Crystal & Symmetry & Case & Theory & Conduction band minimum below the vacuum level [eV] \\
\hline
alpha-uranyl hydroxide(111) surface & - & H termination above O, from the bulk band edges & hybrid DFT (HSE06) & 3.9 \\
B2BaH11N(001) surface & Pnma & H termination above 2 H, from the bulk band edges & hybrid DFT (HSE06) & 0.8 \\